Calculated properties

Crystal, System, Theory, Remark, Result
amorphous In-Zn oxide (In:Zn = 1:5), "13 O atoms (those within 4 Å of the defect) at an O vacancy (charge 0; the missing O was bonded to 2 In and 2 Zn; nearest metals In at 1.7 Å, Zn at 1.9 Å, Zn at 2.1 Å, In at 2.9 Å and Zn at 3.2 Å)", r²SCAN, not checked against measurements; a learned potential made the glass; it may ionize in a larger cell, mean initial-state ΔE_B(O 1s) relative to the same atoms with no defect 0.03 eV
the gas-phase ion-pair formation e⁻ + Cr(CO)4(SMe2) → Cr(CO)3(SMe2)⁻ + CO⁺ + e⁻, -, r2SCAN-D4//ωB97X-D3(BJ), not checked against measurements; the double hybrid and the other functionals disagree, 0 K thermochemical threshold energy 14.47 eV
SiH₃(NiPr₂) on amorphous HfO₂ bearing 6.7 nm⁻² F, "coverage 0.84 per nm², intact", r2SCAN+rVV10, "one small patch, and a learned potential made the glass; the surface is metastable, as it has a lower form", "shortest adsorbate–surface N–Hf distance 2.66 Å; largest Si-N bond length change, adsorbed minus free molecule 0.073 Å; largest C-N bond length change, adsorbed minus free molecule 0.062 Å; largest Si-H bond length change, adsorbed minus free molecule -0.017 Å"
amorphous Ga-Zn mixed oxide with a molar Ga-to-Zn ratio of 5:1, "O atom (bonded to 2 Ga and 1 Zn; 2.98 Å from the defect) at an O vacancy holding two H (charge 0; as two H on metals; the missing O was bonded to 3 Ga; nearest metals Ga at 1.8 Å, Ga at 2.1 Å, Ga at 2.2 Å, Ga at 3.1 Å and Zn at 3.4 Å)", LAK on r2SCAN geometries, "such values missed their lab check; a learned potential made the glass; the sign means little, as η is near 1", ¹⁷O quadrupole coupling C_Q (eQV_zz/h) 4.64 MHz
alpha-quartz silica, "tin-for-silicon substitution complexed with a sulfur-for-oxygen substitution, charge -1, spin 1/2, about C1 symmetry, nucleus: O with 1 Si at 1.58 Å and 1 Sn at 1.98 Å, 1.98 Å from the atom with the most spin", r2SCAN on HSE06 geometries, -, nuclear quadrupole coupling constant of ¹⁷O -4.23 MHz; Voronoi spin population of the atom 0.035 electrons
amorphous In-Zn mixed oxide with a molar In-to-Zn ratio of 1:2, "In atom (bonded to 4 O; to 5 O without the defect; 2.75 Å from the defect) at an O vacancy holding two H (charge 0; as two H on metals; the missing O was bonded to 2 In and 2 Zn; nearest metals Zn at 1.9 Å, In at 2.4 Å, Zn at 2.6 Å, In at 2.8 Å and Zn at 3.0 Å)", HSE06 on r2SCAN geometries, "such values missed their lab check, which had only other elements; a learned potential made the glass", C_Q (e²qQ/h) of ¹¹⁵In -117 MHz
pristine Ir(111), "ordered monolayer of the carboxylic acid C7H5F9O2 (R-COOH → RCOO* + ½ H2, R = 1H,1H,2H,2H-perfluorohexyl), 2.62 molecules per nm², 1 per cell", rev-vdW-DF2, -, no. of gauche bonds in tails 1 per cell; average number of molecule–surface bonds 2 per molecule; mean bond length between adsorbate O and surface Ir 2.10 Å
"HfO₂:(Sc,V) in the polar Pca2₁ phase, on 9.38% and 9.38% of cation sites respectively", "stress-free, one quasi-random Hf26Sc3V3O64 cell", r2SCAN+rVV10, -, "ε_r^S (static, mean) 29.6; long-axis (a) static dielectric constant, strain-clamped 26.6; strain-clamped static dielectric constant ε_bb 30.4; static relative permittivity ε_r along the polar c-axis at constant strain 31.9"
Zr(C₂H₅)Cl₃* + H* → ZrCl₃* + C₂H₆* on Al-terminated D0₂₃-ZrAl₃(110), -, harmonic transition-state theory on RPBE//rev-vdW-DF2, "the saddle is only one stage's, and another may be higher; DFT didn't follow the whole path", "log10 of the site-normalized forward rate constant in s⁻¹ at unit coverages, 200 °C 7.1; log10 of the site-normalized forward rate constant in s⁻¹ at unit coverages, 300 °C 8.3; log10 of the site-normalized forward rate constant in s⁻¹ at unit coverages, 400 °C 9.1; log10 of the reverse rate constant in s⁻¹ at 300 °C, per site at unit coverages 4.4"
a single Co adatom on Cu(111) with Sn in a quarter of its top layer, -, r2SCAN+rVV10, the added element's arrangement is assumed, "d(ad–Cu), shortest, most stable site 2.38 Å; Δz from the clean surface's topmost atom, at the most stable binding site 1.11 Å; Bader charge in the ground-state adsorption site 0.22 e; Hirshfeld spin moment (absolute value) of the adsorbed atom at its global-minimum adsorption site 2.04 Bohr magnetons"
self-trapped holes (a peroxide at charge +2) in amorphous Ga-Zn oxide (Ga:Zn = 1:5), -, HSE, "a learned potential made the glass; not checked against measurements, and a related check on crystals missed", "σ[ε(+2/0)] across sites at the VBM 0.20 eV; standard deviation σ of the height of the (+2/0) defect transition level above the valence band edge, over sites at the VB top 0.20 eV"
Ge(100)-2×1 fully covered by H-Ge-Ge-H dimers, "recoil ejection of GeH from the surface, kick along the outward normal to the group GeH as a whole, which has 3 Ge-Ge bonds to the surface and whose Ge lies 1.45 Å below the highest atom, 1.28 nm² cell at 0 K, one trajectory after a recoil of 8.04 eV", r2SCAN molecular dynamics, -, net spin moment inside the atomic spheres of the GeH at 12.97 fs 0.00 Bohr magnetons; net spin moment inside the atomic spheres of the GeH at 25.45 fs 0.00 Bohr magnetons; net spin moment inside the atomic spheres of the GeH at 39.38 fs 0.00 Bohr magnetons; net spin moment inside the atomic spheres of the GeH at 55.92 fs 0.00 Bohr magnetons; net spin moment inside the atomic spheres of the GeH at 76 fs 0.07 Bohr magnetons; net spin moment inside the atomic spheres of the GeH at 97.51 fs 0.16 Bohr magnetons